Q: What does r²SCAN give for SrLaMgRuO6 [Pc]?
A: The field gradient Vzz (Ru) is -0.51 ×10²¹ V/m², the field gradient's asymmetry (Ru) is 0.56, the quadrupole coupling size (Ru) is 5.65 MHz and the highest NQR line (Ru) is 1.61 MHz.

Q: What does HSE give for KSbS₃ [P2₁]?
A: The calculated band gap is 2.47 eV.

Q: What does r²SCAN give for GeS₂ (germanium(IV) sulfide) [I4̄2d]?
A: The electron effective mass is 1.10 electron masses.

Task: estimate the r²SCAN result for ferroelectric lithium tantalate [R3c].
Answer: bulk over shear modulus 1.44, longitudinal sound speed 5.87 km/s, transverse sound speed 3.53 km/s, mean sound speed 3.90 km/s, Debye temperature 530 K and minimum lattice thermal conductivity 1.5 W/(m K)
Experimentally, it has a longitudinal speed of sound of 6.19 km/s (acoustic velocity for backward Brillouin scattering), a transverse speed of sound of 3.514 km/s (trigonal, 298 K, Hill average of single-crystal elastic constants) and a Debye temperature of 504 K (from elastic constants, tantalum-rich crystal).